Simulation summary

gas-phase reaction InH2(SiH3) → InH + SiH4
functional: PBE0-D3(BJ)
absolute wavenumber of the transition state's imaginary normal mode: 496 cm-1
In-H distance of the breaking bond at the TS: 1.981 Å
In-Si distance of the breaking bond at the TS: 2.531 Å
length of the incipient Si-H bond at the first-order saddle point: 1.888 Å

gas-phase abstraction Rh(cod)Cp + OH → Rh(cyclo[CH2CH2CHCHCH2CHCHCH])Cp + H2O, cod: 1,5-cyclooctadiene
functional: PBE0-D3(BJ)//ωB97X-D3(BJ)
remark: the same calculation in ωB97M-V missed its lab check on transition metals' reaction enthalpies
reaction enthalpy ΔH_r (298 K): -120.4 kJ mol⁻¹

SiC in P6₃mc, polytype 4H, unconfined compression, loading axis [0001]
functional: r²SCAN
remark: past the first instability in r2SCAN
lowest phonon frequency at 24% compressive strain (small-supercell wavevectors, translational modes excluded, negative if imaginary): 2.83 THz

hexagonal wurtzite GaN, relaxed lattice, no epitaxial constraint
functional: GGA-PBEsol
remark: the same calculation in HSE06 missed its lab check
computed band gap: 1.89 eV

H_i defect in amorphous In-Ga oxide, cation ratio In:Ga = 1:2, model 1 (180 atoms/cell), Fermi level at E_C, reservoir ½H₂
functional: r²SCAN
remark: a learned potential made the glass; not checked against measurements
lowest defect formation energy over all sites, charge state +1: -1.04 eV
formation energy at the most stable site in charge state -1 (hydride only at charge -1): 0.63 eV

bare W(110) slab, surface W atom (bonded to H and 10 W; level with the adsorbate-free surface's top heavy atom; one of 3 alike) beside reacted HF (split into F (on W) and H (on W)), adsorbate coverage of 0.88 per nm²
functional: r²SCAN+rVV10
remark: other products may be lower
d(W–H): 2.04 Å
smallest bonded W–W distance: 2.70 Å
longest W–W bond length: 3.18 Å

the transition state in the aqueous cleavage of the Zr-N bond of ZrF3-NHZr(OH)3 (a cluster model of the oxidised surface of a nitride of Zr) by acid hydrolysis with H3O⁺, 3 further explicit waters, etchant at 1 mol/L, hydrolysis; at this point: Zr-N breaks
functional: ωB97M-V/SMD//B3LYP-D4
bond order (Wiberg) of the Zr–N linkage to the departing fragment: 0.07
IAO atomic charge at the Zr centre: 1.88 e
IAO charge on the leaving N: -0.94 e

thermal atomic layer deposition of Rh on Rh(211) from Rh(CH₂CHCH₂)₃ and O₃, with Rh(CH₂CHCH₂)₃ dosed first, doses: 10 Pa for 2 s then 100 Pa for 10 s, with 5 s purges
functional: a mean-field microkinetic model on optB88-vdW//rev-vdW-DF2 (worse than guessing on published processes)
remark: this model missed its lab check; every site acts as a step edge in the model; the precursor already loosens a ligand as it lands; the model has no sink for the precursor's carbon, so any that stays limits growth; saturation is unsure, as dense layers rebuild the surface; no growth of Rh, with solid RhO2 favoured; that may be false, as this functional puts deposition too far uphill; not yet steady
net growth per cycle (GPC) of Rh at 200 °C: 0.011 atoms/nm²

amorphous In-Ga-Zn oxide (In:Ga:Zn = 1:3:2), Zn atom (bonded to 4 O; 3.87 Å from the defect) at an O vacancy holding one H (charge +1; as H on metal; the missing O was bonded to 1 In and 2 Ga; nearest metals Ga at 1.9 Å, Ga at 1.9 Å, In at 2.7 Å, Zn at 3.4 Å and In at 3.5 Å)
functional: LAK on r²SCAN geometries
remark: such values missed their lab check; a learned potential made the glass
C_Q (e²qQ/h) of ⁶⁷Zn: -28.2 MHz

Langmuir–Hinshelwood reaction O* + H₂O* → 2 OH* on Co(0001)
functional: harmonic transition-state theory on optB88-vdW//rev-vdW-DF2
remark: the same calculation in rev-vdW-DF2 missed its lab check on barriers
log10(k_rev/s⁻¹) at 300 °C, per site at unit coverages: 8.2

amorphous Si3N4 with 4.3 NH2 and 4.3 NH per nm², reaction C5H7O2* + H2O → Hacac + OH* at a full inhibitor layer of acetylacetone (enol) (bound by Hacac + NH2* → C5H7O2* + NH3; 3.4 per nm²), 1.16 nm² cell
functional: optB88-vdW//r²SCAN+rVV10
remark: r2SCAN+rVV10 missed its lab check on layers' densities and losses; a higher saddle may lie on the way; its edge-sharing tetrahedra may be unusually reactive; one patch of a glass that a learned potential made; the slab has a lower form
activation energy from the adsorbed state: 0.95 eV
apparent barrier (transition state vs. separated reactants): 0.58 eV

an extra Pb atom in hydrogenated amorphous silicon carbonitride (SiCN:H) with 39% H, charge +2, Fermi level at mid-gap, mean over cells' lowest sites
functional: r²SCAN
remark: not checked against measurements; the glass is a bond-switching model; the glass settled further in some cells
solution energy referenced to bulk Pb: 3.38 eV
formation energy with μ_Pb set to the energy of an isolated Pb atom: 0.56 eV

gas-phase dissociative ionization e⁻ + AlMe2(Me-amd) → AlMe(Me-amd) + CH3⁺ + 2 e⁻, Me-amd: N,N'-dimethylacetamidinato
functional: ωB97M-V//ωB97X-D3(BJ)
remark: not checked against measurements
thermochemical reaction threshold ΔE(0 K): 13.52 eV

3R-stacked bilayer WS₂ (AbA BcB), under +4% biaxial strain, stacking listed bottom to top, anions in uppercase
functional: LDA
remark: not checked against measurements
valence-band maximum (VBM) vs. vacuum above the slab: -5.296 eV
conduction band minimum relative to the top vacuum level: -4.783 eV

low-density amorphous structure of InGaZnO₄ at 5.53 grams per cubic centimetre, Ga atom (bonded to 4 O; 2.37 Å from the defect) at interstitial H (charge -1; as a hydroxyl; nearest metals Ga at 2.4 Å, Ga at 2.5 Å, Zn at 2.5 Å, Zn at 2.7 Å and In at 2.9 Å)
functional: HSE06 on r²SCAN geometries
remark: such values missed their lab check; a learned potential made the glass; metals trap two of the electrons, and in HSE06 such forms are almost never as stable as charge +1; includes a lasting rearrangement of the glass
⁷¹Ga quadrupole coupling constant (C_Q): -17.4 MHz

magnesium interstitial in amorphous Si₃N₄, total charge 0, sample mean over the set of cells
functional: r²SCAN
remark: a learned potential made the glass; the guest binds to a flaw of the glass in some cells
Bader charge of Mg in the initial state of the migration: 1.72 e
initial-state total magnetic moment for migration: 0 Bohr magnetons
closest-atom distance from Mg at the starting site for migration: 2.02 Å
lattice strain energy of the amorphous network before the migration jump: 4.69 eV

bare m-HfO₂(001) surface, ordered monolayer of the carboxylic acid C11H5F17O2 (R-COOH → RCOO* + H*, R = 1H,1H,2H,2H-perfluorodecyl, H* on a surface anion), grafting density 2.53 molecules/nm², 2 per simulation cell
functional: BEEF-vdW on rev-vdW-DF2 geometries
remark: not checked against measurements; includes a rearrangement of the surface
per-molecule reaction energy ΔE_r (from the uncoated surface and gaseous reactant, ΔE_r < 0 favorable): -2.93 eV

orthorhombic Pca2_1 Hf₀.₅Zr₀.₅O₂ with Y and Ce on 6.25% and 3.12% of the cation sites and compensating V_O on 1.56% of the O sites, unstressed, one Zr₁₅Hf₁₄Y₂CeO₆₃ SQS, uniform polarization inversion, SA-type oxygen displacement across the cation planes, Pbcm structure on the path
functional: r²SCAN+rVV10
average anion displacement relative to the cations: 0.719 Å
path-averaged effective charge of an anion: -2.04 e

Ru(0001) precovered with one monolayer of H in threefold fcc hollows, reaction HfCp(NMe2)3 → Hf(C5H5)(NMe2)2* + NMe2* (HfCp(NMe2)3 = (cyclopentadienyl)tris(dimethylamido)hafnium), 1.01 nm² surface unit cell
functional: optB88-vdW//r²SCAN+rVV10
remark: r2SCAN+rVV10 missed its lab check on barriers; a lower path may exist; crowded by its periodic images
apparent barrier (transition state vs. separated reactants): 0.95 eV

dissociative attachment of a free electron to CoCl₂(OH) (gas phase, products CoCl(OH)⁻ and Cl)
functional: B2GP-PLYP-D3(BJ)//ωB97X-D3(BJ)
remark: not checked against measurements; spin-contaminated
thermochemical reaction threshold ΔE(0 K): 0.08 eV

amorphous 1:1:2 indium-gallium-zinc oxide, Zn atom (bonded to 4 O and 1 H; to 4 O without the defect; 2.03 Å from the defect) at an O vacancy holding one H (charge +1; as H on metal; the missing O was bonded to 2 Ga and 1 Zn; nearest metals Ga at 1.7 Å, Ga at 1.9 Å, Zn at 2.0 Å, In at 3.2 Å and Zn at 3.4 Å)
functional: HSE06 on r²SCAN geometries
remark: such values missed their lab check; a learned potential made the glass
C_Q (e²qQ/h) of ⁶⁷Zn: 14.6 MHz

α-quartz SiO₂ in P3₂21, substitutional iron impurity at the silicon site (Fe_Si), charge -1, spin 5/2, about C2 symmetry, nucleus: Si with 4 O at 1.58 to 1.63 Å, 3.15 Å from the atom with the most spin, mean of 2 alike
functional: r²SCAN on HSE06 geometries
remark: the isotropic part lacks core polarization
²⁹Si a_iso: -6.69 MHz
anisotropic HF interaction constant b for ²⁹Si (defined by A∥ = a + 2b): -0.73 MHz

HfSiO₄ in I4₁/amd, vacancy-hydrogen pair (V_O–Hᵢ), charge -3, C1 symmetry, local vibrational mode: the 2nd highest of 2
functional: RPBE at r²SCAN's lattice
harmonic wavenumber ν̃: 1309 cm-1

GaAs (F-43m) with C replacing 3.12% of the As atoms (6.9×10²⁰ cm⁻³), periodic neutral impurities, r2SCAN lattice of the undoped host, spin-orbit coupling neglected
functional: r²SCAN
remark: the same calculation in HSE06 missed its lab check
increase in the optical absorption threshold energy: 0.242 eV
m*_h,opt: 0.420 m_e
unscreened free-carrier plasma energy: 1.50 eV

polar Pca2₁ phase of ZrO₂ with 6.25 cat.% Y and compensating vacancies on 1.56% of O sites, (001) film, +2% biaxial strain, one Zr₃₀Y₂O₆₃ SQS
functional: LDA
remark: not checked against measurements
mean static relative permittivity at constant strain: 26.7
κ along the surface normal of the film (static, fixed strain): 28.2
average high-frequency dielectric constant ε_∞: 5.40
clamped static relative permittivity along a (long axis): 22.5
static relative permittivity ε_r along the b axis at constant strain: 29.5
static dielectric constant parallel to the polarization axis c at constant strain: 28.2

HNMe2 adsorbed on Si(100)-(2×1), with one OH and one H on each dimer, and every OH on the same side of the row, not dissociated, surface concentration 0.85E14 cm-2
functional: r²SCAN+rVV10
closest H···N hydrogen-bonding contact, surface O-H as donor: 1.55 Å

single C atom adsorbed on clean TiC(100)
functional: transition-state theory on r²SCAN+rVV10
remark: this method missed its lab check on barriers
surface-diffusion hop rate per path, lowest-barrier direction, 25 °C: 4.5e-09 s⁻¹
surface-diffusion hop rate per path, lowest-barrier direction, 100 °C: 0.00010 s⁻¹
surface-diffusion hop rate per path, lowest-barrier direction, 250 °C: 10 s⁻¹
surface-diffusion hop rate per path, lowest-barrier direction, 400 °C: 6300 s⁻¹

the gas-phase reaction HfCpH3 → HfCpH2 + H
functional: PBE0-D3(BJ)
remark: not checked against measurements
bond dissociation energy at 298 K (as an enthalpy): 318.5 kJ mol⁻¹
molar reaction entropy Δ_rS_m at 298 K and 1 bar: 140 J/(mol K)

Si/C co-substituted wurtzite AlN (2.08% of cation sites Si, 2.08% of anion sites C), fully relaxed, single Al₄₇SiCN₄₇ SQS, single domain
functional: r²SCAN
remark: not checked against measurements
33 component of the piezoelectric stress tensor e: 1.46 C/m²
31 component of the piezoelectric stress tensor e: -0.57 C/m²
15 component of the piezoelectric stress tensor e: -0.30 C/m²
clamped-film piezoelectric coefficient e31,f: -0.97 C/m²

H–I pair (neutral atoms, isolated), pair energy minus the sum of the isolated-atom energies, lowest state found
functional: scalar-relativistic MP2
remark: not checked against measurements
interatomic potential energy U(r) at r = 0.6 Å: 74.69 eV
interatomic potential energy U(r) at r = 0.7 Å: 45.11 eV
interatomic potential energy U(r) at r = 0.8 Å: 26.69 eV
interatomic potential energy U(r) at r = 0.9 Å: 14.92 eV
interatomic potential energy U(r) at r = 1 Å: 7.405 eV
interatomic potential energy U(r) at r = 1.1 Å: 2.672 eV

otherwise Cl-covered Si(001) with a (2×1) reconstruction, reaction C2H4(g) → C2H4* (addition to dangling bonds; one C atom bonds to each site) at the two atoms of one dimer (bare Ge and bare Ge), surface cell area 2.36 nm²
functional: HSE06-D3(BJ)//r²SCAN+rVV10
remark: not checked against measurements
ΔE_ads before reaction (negative if bound): -1.02 eV
reaction energy from separated reactants to product: -1.81 eV

non-crystalline Al₂SiO₅, one Ar atom, in the ring of 5 Al, 2 Si and 7 O forming one cell's limiting constriction, whose centre lies 1.48 Å from the nearest atom of the undistorted network, shortest contact 2.46 Å for Ar···O
functional: PBE0-D3(BJ) on r²SCAN+rVV10 geometries
remark: not checked against measurements; a learned potential made the glass; bonds of the glass change; counted from a lower form of the glass
diffusion energy barrier ΔE_diff (top of the easiest pathway through the glass, with the lowest-energy site as zero): 1.83 eV